Calculated properties

Mn2LaSr2O7 (space group I4mm, #107), neutral vacant La site (Va_La), 48 atoms per supercell by WC (remark: doubtful: the average over energy may be far from the value at the Fermi level itself, and can even change the other way) → density of electronic states g(E) within roughly 0.4 eV on either side of the Fermi level 0.160 states/eV per atom
CrSbSe (space group P213), (001) surface, 12.6 Å film by MGGAC → largest local magnetic moment (spin contribution) 3.424 μB
Co5Ga4Ge (space group P4/mmm) by r2SCAN → density of electronic states g(E) within roughly 0.2 eV on either side of the Fermi level 0.414 states/eV per atom, spin polarization near the Fermi level 31.17 %, largest local magnetic moment (spin contribution) 0.774 μB
ordered Mg0.75Zn0.125Cd0.125Pt (space group Cmmm, #65) by BLYP → density of electronic states g(E) within roughly 0.4 eV on either side of the Fermi level 0.220 states/eV per atom
Cu2NiMo (space group P4mm, #99) by HSE06 (remark: doubtful: it includes the strain energy of another functional's geometry) → ΔH_f 0.16 eV per atom
AgMgBa (space group P4/nmm, #129), neutral vacant Ag site (Va_Ag), 24 atoms per supercell by LDA → density of electronic states g(E) within roughly 0.4 eV on either side of the Fermi level 0.718 states/eV per atom
Cd4BeSe5 (space group I-4, #82), Se-site As (As_Se) (next to 4 Cd), 1 of 15 replaced by TASK → total magnetization of the cell 0.999 μB, largest local magnetic moment (spin contribution) 0.276 μB
indium niobate (space group P2/c, #13), In-site Cd (Cd_In), 1 of 4 replaced by r2SCAN → total magnetization of the cell 1 μB, largest local magnetic moment (spin contribution) 0.153 μB